- Zr2Ge in I4/mcm, (111) facet: PBEsol vacuum work function 3.8 eV
- cubic Laves phase GdNi2, (311) facet: r2SCAN vacuum work function 3.4 eV
- La2Cu2Al in Immm, (001) facet: r2SCAN vacuum work function 2.0 eV
- Hf2Zr2C3 in C2/m, (001) facet: r2SCAN vacuum work function 3.1 eV
- Y2SiTe in R-3m, (10-14) facet: r2SCAN+rVV10 vacuum work function 4.0 eV
- Sc2ZnSi2 in C2/m, (31-1) surface: r2SCAN vacuum work function 3.8 eV
- ZrNb2Pd9 in I4/mmm, (106) surface: r2SCAN vacuum work function 4.1 eV
- Ta2Sn in I4/mmm, (001) facet: r2SCAN+rVV10 vacuum work function 4.7 eV
- NbNi5Cu2 in I4/mmm, (114) facet, no spin: r2SCAN vacuum work function 4.9 eV
- Ti4BeN2 in Cmcm, (023) surface: r2SCAN vacuum work function 3.6 eV
- Tm2Hg in Pnma, (013) surface: r2SCAN+rVV10 vacuum work function 3.6 eV
- Nb5GaB2 in I4/mcm, (102) facet: r2SCAN vacuum work function 4.1 eV
- Ru3Ge7 in Im-3m, (111) facet: r2SCAN vacuum work function 4.6 eV
- Mn8Ir in I4/mmm, (101) facet: r2SCAN vacuum work function 3.7 eV
- Ti2WPd in Fm-3m, (221) facet: r2SCAN vacuum work function 4.0 eV
- silver selenide in P212121, (001) facet: r2SCAN vacuum work function 5.1 eV